First-principles data

pseudobrookite-type MgTi2O5 by r2SCAN => formation energy -3.29 eV per atom [lab value: formation enthalpy -2509.3 kJ/mol (298 K, solution calorimetry)]